Computed values

wadeite-type Rb2TiSi3O9 (at a temperature of 300 K) was studied in r2SCAN meta-GGA, where its 50% thermal conductivity accumulation frequency equals 63 1/cm and its 90% thermal conductivity accumulation frequency equals 373 1/cm.
Within HSE06 + spin-orbit coupling, valence-band holes in herzenbergite (tin monosulfide) is found to have a thermopower S with 1e+18 carriers/cm³ at 300 K of 510 μV/K, a thermopower S with 1e+19 carriers/cm³ at 300 K of 313 μV/K, a thermopower S with 1e+20 carriers/cm³ at 300 K of 134 μV/K and a thermopower S with 1e+21 carriers/cm³ at 300 K of 33 μV/K.